Computed values

r2SCAN predicts that Co4Al3Ge (No. 47) has a calculated electronic band gap of 0.0 eV.

HSE06 gives Rb2GeTe5 (No. 140) a calculated electronic band gap of 0.8 eV.

r2SCAN gives pyrite-type SiAs2 a calculated electronic band gap of 0.0 eV.

r²SCANh gives Ag12InAl11Se12S12 (No. 1) a calculated electronic band gap of 2.6 eV.